- F-terminated amorphous HfO2 (6.7 F nm⁻²), surface Hf atom (bonded to 3 O and 4 F, and to N of the adsorbate; 2.6 Å below the adsorbate-free surface's top heavy atom) beside intact adsorbed SiMe3(NHSiMe3), coverage 0.84 × 10¹⁴ cm⁻²: HSE06 ΔSCF on r²SCAN+rVV10 geometries (remark: its lab check passed, but had no case like this; one small patch, and a learned potential made the glass; the surface is metastable, as it has a lower form; its calibration, in a metal, may not carry over; less sure for a transition metal in a compound) core-level Hf 4f7/2 binding energy (from the vacuum level of the adsorbate-free surface, calibrated to one measured line) 22.65 eV
- bilayer of GaSe-type GaInS2 (S-Ga-In-S from the bottom) on SnS2 sliding from AbC AbbA to AbC BccB stacking, registry given bottom first, anions in caps, strained to a shared lattice constant a: DFT (LDA) (remark: not checked against measurements; the LDA lacks long-range dispersion) interlayer binding energy (in AbC AbbA stacking) 10.03 meV/Å²
- Mo (Im-3m), ordered alloy with Cr on 1 of 16 Mo sites, neutral Mo15Cr cell of symmetry Pm-3m: DFT (r2SCAN) (remark: good to about 1 Å³) volume change per Cr atom (from the pure host) -3.8 Å³
- wurtzite ZnO (P63mc), Ag on Zn's site next to N on O's site, charge 0, spin 1, about C1 symmetry, nucleus: N with 3 Zn at 1.97 to 2.08 Å and 1 Ag at 2.02 Å, part of the defect and with the most spin: hybrid DFT (HSE06) (remark: the ground state is unsure) isotropic ¹⁴N hyperfine coupling a 16.7 MHz, axial ¹⁴N hyperfine coupling b (A∥ = a + 2b) -13.1 MHz, quadrupole coupling eQVzz/h of ¹⁴N -4.58 MHz, field-gradient asymmetry η 0.17, net spin on the atom (in its Voronoi cell) 1.039 electrons, net s spin on the atom (in its PAW sphere) 0.025 electrons
- a-InGaZnO (In:Ga:Zn = 1:1:4), O atom (bonded to 2 In, 1 Ga and 1 Zn; 3.96 Å from the defect) at an O vacancy holding one H (charge -1; as H on metal; the missing O was bonded to 1 In and 2 Zn; nearest metals Zn at 1.6 Å, Zn at 1.8 Å, In at 1.8 Å, In at 2.8 Å and Zn at 2.8 Å): LAK on r²SCAN geometries (remark: such values missed their lab check; a learned potential made the glass; metals trap two of the electrons, and in HSE06 such forms are almost never as stable as charge +1) quadrupole coupling C_Q of ¹⁷O -2.24 MHz
- fragmentation of surface-bound Al(CH3CH(CH2)CH3)3Cl into Al(CH3CH(CH2)CH3)2Cl and CH3CH(CH2)CH3 adsorbates on the aluminum-terminated (100) face of NiAl: harmonic transition-state theory on r²SCAN+rVV10//rev-vdW-DF2 (remark: the same calculation in rev-vdW-DF2 missed its lab check on barriers) log10 of the forward rate constant in s⁻¹ (200 °C) 7.9, log10 of the forward rate constant in s⁻¹ (300 °C) 8.9, log10 of the forward rate constant in s⁻¹ (400 °C) 9.5, log10 of the backward rate constant in s⁻¹ (300 °C, per site at unit coverages) -1.5
- paratellurite (tellurium dioxide), Ba dopant on a Te site (BaTe), using elemental reference phases for the atomic chemical potentials: rev-vdW-DF2 with HSE06 band edges (remark: not checked against measurements) formation energy with Fermi level in mid gap -4.11 eV, most stable charge with Fermi level in mid gap -2 e
- beta-silicon nitride, Mg-Ti pair (MgSi–TiSi), lowest-energy configuration for each charge state: DFT (r2SCAN) (remark: not checked against measurements) lowest principal value of the elastic dipole (positive if it expands the crystal) (charge 0) 9.6 eV, middle principal value of the elastic dipole (positive if it expands the crystal) (charge 0) 20.2 eV, highest principal value of the elastic dipole (positive if it expands the crystal) (charge 0) 34.3 eV
- C2/m β-Ga2O3 as a free-standing (100) film of 6 cation layers, indexed on a 12.2 × 3.0 × 5.8 Å cell, 2×1 cell, bare, doped with 1 Sn for Ga and 1 N for O per 35 Å² cell, dopants in the second cation layer: one-shot HSE06 on r²SCAN+rVV10 orbitals and geometries (remark: the same calculation in r2SCAN+rVV10 missed its lab check) segregation energy from the film's middle (negative if favorable) -0.098 eV per Sn
- ZrSiO4 (I41/amd), La on Zr's site next to a vacancy of O, charge -2, spin 1/2, about Cs symmetry, nucleus: Zr with 7 O at 2.13 to 2.32 Å, with the most spin: PBEsol on HSE06 geometries (remark: not checked against measurements) quadrupole coupling eQVzz/h of ⁹¹Zr 20.7 MHz
- first transition state in the aqueous cleavage of the Si-N bond of Si(OSiH3)2(NH2)-NHSiH3 (a cluster model of silicon oxynitride) by OH⁻ with N(CH3)4⁺, 3 further explicit waters, etchant at 1 mol/L, its parts already together, associative path; at this point: Si-O forms: ωB97M-V/SMD//B3LYP-D4 Si-N Wiberg bond order (bond to the leaving group) 0.77, intrinsic atomic orbital charge on the central Si 1.81 e, intrinsic atomic orbital charge on the leaving N -1.18 e, Si-O Wiberg bond order (forming bond) 0.11
- cubic barium fluoride (Fm-3m), cleavage along the (100) plane, fluorite type, stepped separation surface, surface cell 4.38 × 8.76 Å: r²SCAN+rVV10 on r²SCAN geometries (remark: not checked against measurements) relaxed work of separation (both faces together, for the lowest structure found in r2SCAN) 1.613 J/m²
- shorted Hf0.5Zr0.5O2-based FeCAP (Pca21 phase, (001) orientation) with CoSi2(001) electrodes terminated by silicon, 8 cation planes thick, ordered alloy, fluorite-type CoSi2 strained to fit the film, abrupt single-domain model, polarization counted from cubic fluorite, with 1/2 O removed for each outermost cation at its top interface, at the top electrode: PBEsol on r²SCAN+rVV10 geometries (remark: the same calculation in r2SCAN+rVV10 missed its lab check; the electrode is strained by up to 5.1%; includes any change in the interface's bonding) change in the electron barrier on polarization switching (pointing away from the electrode minus toward it) 0.38 eV
- silicon nitride wet-etch step in which aqueous HF with HCl breaks the Si-N bond of the model cluster Si(NH2)F2-N(SiH3)2, associative reaction path, 1 M etchant as a preformed complex, 3 added explicit waters: ωB97M-V/C-PCM//B3LYP-D4 (remark: this method missed its lab check; a structure keeps a stray imaginary mode; probably overstates the barrier, as another protonated group would leave first; ωB97M-V's Si-N barriers are far below those from measured etch rates) Gibbs energy barrier at 25 °C (largest rise from the reactants or any minimum reached first) 32.2 kJ/mol, log10 of the Eyring rate per bond in s⁻¹ (25 °C, 1 mol/L of preassociated etchant) 7.2
- C2H2 decomposition (C2H2* → 2 CH*) on Al/Co-terminated CoAl(110) predosed with 4.4 CO per nm², periodic surface cell of 0.91 square nanometres: harmonic transition-state theory on rev-vdW-DF2 (remark: this method missed its lab check on clean surfaces' barriers) log10 of the forward rate constant in s⁻¹ (200 °C) -5.3, log10 of the forward rate constant in s⁻¹ (300 °C) -2.1, log10 of the forward rate constant in s⁻¹ (400 °C) 0.2, log10 of the backward rate constant in s⁻¹ (300 °C, per site at unit coverages) 3.1
- a Ga vacancy near the interface of pseudomorphic Al0.5Ga0.5N on GaN(0001), 4.2 Å into the GaN from interface 2, the N face, (000-1), of GaN against Al0.5Ga0.5N, at a site bonded to 4 N, Fermi level at the VBM of GaN, against α-Ga: hybrid DFT (HSE06) (remark: one site in one model; a hybrid's energy for a metal is a doubtful reference; not checked against measurements) formation energy (charge 0) 7.84 eV, formation energy (charge -1) 9.23 eV, formation energy (charge -2) 11.06 eV, formation energy (charge -3) 13.30 eV
- a-InGaZnO (In:Ga:Zn = 2:1:1), O atom (neighbours Ga at 1.83 Å (which has 4 O), Ga at 1.91 Å (5 O), In at 2.07 Å (6 O)), pristine structure from quench run 6, 1 eV line broadening, absolute energy scale set by the measured peak of ZnO: r²SCAN with a full core hole (remark: such values missed their lab check; a learned potential made the glass) onset of the O K-edge absorption (where the cross-section reaches 0.25 Mb) 532.43 eV, centroid of the O K-edge absorption (over 528 to 548 eV) 538.81 eV, peak energy of the O K-edge absorption (1st of 3 peaks) 534.6 eV, peak energy of the O K-edge absorption (2nd of 3 peaks) 536.5 eV, peak energy of the O K-edge absorption (3rd of 3 peaks) 540.1 eV
- alpha-cristobalite SiO2 (101) surface carrying 4.9 × 10¹⁴ single silanols/cm², band of the Si-O stretch of OH bonded to Hf and Si (one mode per cell) at the reacting site after the step O-HfBr3* + H2O → O-HfBr2(OH)* + HBr (earlier: HfBr4 binds at O-H and loses Br as HBr), slab model with a cell area of 1.6 nm²: rev-vdW-DF2 (remark: the product may have lower forms) mean length of the stretching bonds 1.665 Å
- amorphous In-Zn oxide (In:Zn = 1:5), Zn atom (bonded to 4 O at 1.95 to 2.03 Å) (the lower in coupling of 2 such), defect-free, quenched sample 4: LAK on r²SCAN geometries (remark: such values missed their lab check; a learned potential made the glass) quadrupole coupling C_Q of ⁶⁷Zn -10.3 MHz
- V_O + Cl near the Al2O3/Si(001) interface, 0.2 Å inside the amorphous Al2O3 layer from interface 1, the top (001) Si face: TASK (remark: one site in one model; the same calculation in HSE06 missed its lab check) transition level above valence band of Si (+1/-1) 0.87 eV
- an O vacancy with added S near the interface of amorphous SiO2 on amorphous InGaZnO4, 6.4 Å into the amorphous InGaZnO4 from interface 1: hybrid DFT (HSE06) (remark: one site in one model) net spin moment (charge state +3) 1 μB, length of the S atom's shortest bond, to O (charge state +3) 1.542 Å, intrinsic atomic orbital (IAO) charge of the S atom (charge state +3) 0.62 e, largest Hirshfeld spin of one atom, on S (charge state +3) 0.53 μB
- Ru transport along the Σ9 (221) symmetric [1-10]-tilt grain boundary in face-centered cubic Rh: RPBE (remark: the same calculation in r2SCAN missed its lab check) activation energy including any defect formation (along [1-10]) 2.26 eV, activation energy including any defect formation (along [11-4]) 2.27 eV
- V2N (P-31m), Au on V's site: RPBE on r²SCAN geometries (remark: not checked against measurements) solution energy (against bulk Au and bulk V) 4.20 eV
- MgZn3Se4 (P-43m), Nb on Zn's site, an ordered alloy, in the growth that favours it most, with chemical potentials relative to the elements of -0.35 eV for Nb and -0.17 eV for Zn: r²SCAN with HSE06 band edges (remark: an unsure finite-size correction; not checked against measurements) formation energy with Fermi level at valence band top (charge +3) -0.64 eV
- cubic nickel disilicide (Fm-3m), vacancy-mediated Ga diffusion, replacing silicon, with a silicon-site vacancy as its partner: DFT (r2SCAN) Bader charge of Ga (at the transition state) 0.48 e, magnetic moment of Ga (at the transition state) 0 μB, relaxation volume (at the transition state) -4.9 Å³, shortest Ga-Ni distance (at the transition state) 2.38 Å, shortest Ga-Si distance (at the transition state) 2.66 Å
- amorphous Ga-Zn oxide (Ga:Zn = 2:1), O atom (neighbours Ga at 1.90 Å (which has 4 O), Ga at 1.90 Å (4 O), Ga at 1.95 Å (4 O); 2.37 Å from the defect) at an O vacancy (charge +2; the missing O was bonded to 2 Ga and 2 Zn; nearest metals Ga at 2.2 Å, Zn at 2.4 Å, Ga at 2.4 Å, Zn at 2.7 Å and Zn at 2.8 Å), 1 eV broadening, energy scale calibrated to ZnO's measured peak: r²SCAN with half a core hole (remark: not checked against measurements; a learned potential made the glass) peak cross-section of the O K-edge absorption (1st of 2 peaks) 1.22 Mb, peak cross-section of the O K-edge absorption (2nd of 2 peaks) 0.88 Mb
- O-vacancy defect near the interface between Si2N2O and Si(001), 4.5 Å into a-Si2N2O from interface 1, 2 Si neighbors (E_F = E_VBM of Si, μ set by O2 molecules): HISS (remark: one site in one model; not checked against measurements) formation energy (charge 0) 4.87 eV
- hydrolytic Si–O bond scission by water alone in aqueous SiF3-OAl(OH)2(H2O) (a molecular model of aluminum silicate), in neat water with 3 additional explicit waters, associative route: LC-ωPBE-D3(BJ)/SMD//B3LYP-D4 (remark: this method missed its lab check; the change with temperature is unreliable; the metal has fewer neighbors than in many solids, so may react far more easily than its film; the metal may hold too few waters; forms with a further bridge, which can be much lower, were left out) log10 of the Eyring rate per bond in s⁻¹ (80 °C, in pure water) 6.0, log10 of the Eyring rate per bond in s⁻¹ (160 °C, in pure water) 6.6
- RhSi (Pnma), free-standing 0.61 nm diameter [100] nanowire, 12 atoms per repeat, as Rh6Si6: DFT (r2SCAN) (remark: magnetic here, unlike the bulk, perhaps spuriously; functionals differ widely on its moments; another spin state competes) density of states at the Fermi level 0.618 states/(eV atom)
- a shorted capacitor of wurtzite Zn0.67Mg0.33O (0001) between Cu(111) electrodes, 8 cation planes thick, ordered alloy with zigzag chains of the rarer cation, fcc Cu strained to fit the film, abrupt single-domain model: r²SCAN+rVV10 (remark: this method missed its lab check; a band edge is near the Fermi level in r2SCAN+rVV10, so carriers may spill into the film; includes any change in the interface's bonding) change in the electron barrier on polarization switching (pointing away from the electrode minus toward it) -0.31 eV, effective screening length -0.016 Å
- an O vacancy holding one H in amorphous Ga-Sn oxide (Ga:Sn = 1:1), Fermi level at the conduction band minimum, against ½O2 and ½H2: HISS (remark: a learned potential made the glass; not checked against measurements) standard deviation over sites of the formation energy (charge +1) 0.31 eV
- the gas-phase ligand exchange MoH2Cp2 + Al(N(CH3)2)3 → MoH(N(CH3)2)Cp2 + AlH(N(CH3)2)2: ωB97M-V//ωB97X-D3(BJ) (remark: not checked against measurements; the saddle lies below the separated products) activation enthalpy at 298 K (from separated reactants, singlet path) 100.2 kJ/mol